First-principles data

With PBE, we obtain for Mn2STe (R-3m, No. 166) (remark: not the ground state) a magnetic moment of 2.11 μB/atom.

Calculations on VWS4 (P-6m2, No. 187) with PBE+D3(BJ) yield a magnetic moment of 0.12 μB/atom.

With PBEsol, we obtain for Cr2SSe (P3m1, No. 156) a magnetic moment of 2.00 μB/atom.

With SCAN, we obtain for FeSbS2Te2 (P-6m2) a magnetic moment of 0.33 μB/atom.

With PBE, we obtain for CaMnS3 (P63mc, No. 186) (on the lattice of SrMnS3) a magnetic moment of 0.59 μB/atom.

With PBEsol, we obtain for CoPdAgIn (F-43m, No. 216) (at 4 GPa) a magnetic moment of 0.39 μB/atom.

Calculations on C15 GdPt2 with WC yield a magnetic moment of 0.00 μB/atom. In experiments on GdPt2 (Fd-3m), the saturation moment per atom is 2.26 μB.

Calculations on Ag2GaVTe4 (I-4, No. 82) with LDA yield a magnetic moment of 0.25 μB/atom.

Calculations on CuInSn2O6 (Pmm2, No. 25) (+2.4% uniaxial strain along [001]) with LDA yield a magnetic moment of 0.03 μB/atom.

Calculations on VSnSe4 (P-3m1) with r2SCAN+rVV10 yield a magnetic moment of 0.18 μB/atom.

With optB86b-vdW+U, we obtain for TiTaO4 (P-4m2, No. 115) a magnetic moment of 0.17 μB/atom.

With LDA, we obtain for W3VS4Te4 (P3m1, No. 156) a magnetic moment of 0.06 μB/atom.